Calculated properties

crystal & system & functional & d$_{avg}$ of the bonds involved in the stretching mode [Å] & Cartesian IFC between the bonded atoms in the bond direction [eV/Å²] & relative contribution of the named vibration to the band [%] \\
\hline
α-cristobalite SiO$_{2}$(101) slab bearing 4.9 single silanols (≡Si-OH) per square nanometer of surface & band of the Si-O stretch of OH bonded to Si (mixed with the bend of OH bonded to Si; motion of the slab's own bonds; the lower in wavenumber of 2 such; one mode per cell) at the reacting site before the step O-HfCl3* + Me2NNH2 → O-HfCl2(NHNMe2)* + HCl (earlier: HfCl4 binds at O-H and loses Cl as HCl), lateral cell size 1.6 nm² & r²SCAN+rVV10 & 1.627 & 26.7 & 48 \\